Task: estimate the hybrid DFT (HSE06) result for Ag$_4$Zn$_2$TiGeSe$_8$ (space group C2).
Answer: average distance from Ge to its 4 nearest neighbors 2.379 angstrom and average distance from Ti to its 4 nearest neighbors 2.391 angstrom